With r2SCAN+D3(BJ), we obtain for a neutral Ge antisite on the Si site (site 1 of 6) in SnSi3C2Ge2 (P3m1) (48 atoms/cell) a density of states within about 0.4 eV of the Fermi level of 0.100 states/eV per atom.